{"formula": "SnO (tin(II) oxide)", "sg": "Pmn21", "xc": "PBE+D3(BJ)", "lattice constant a [angstrom]": 3.358, "lattice constant b [angstrom]": 5.731, "c lattice constant [angstrom]": 3.872, "mass per unit volume [g/cm^3]": 6.002, "nearest-neighbor distance averaged over all atoms [angstrom]": 2.153, "average interlayer spacing [angstrom]": 5.731, "measured": "SnO (tetragonal, P4/nmm): density 6.446 g/cm³"}
{"formula": "Al3BN4", "sg": "Cmc21", "case": "neutral Al interstitial, 32-atom cell, from the pure elements", "xc": "DFT-PBE", "E_f [eV]": 5.74}
{"formula": "ordered Hg0.5Zn0.5S", "sg": "P3m1", "case": "(11-20) face, 7.9 Å thick", "xc": "SevenNet-0 (machine-learned potential)", "surface energy per unit area [J m-2]": 0.18}
{"formula": "Si3CSn2", "sg": "P3m1", "case": "In substituting for Si (next to 1 Si and 3 Sn), 1 in 12", "xc": "DFT-r2SCAN", "lattice constant a [angstrom]": 3.865, "c lattice constant [angstrom]": 9.860, "mean dopant-site bond length (CN = 4) [angstrom]": 2.652, "lattice volume change on a per-atom basis [%]": 1.548}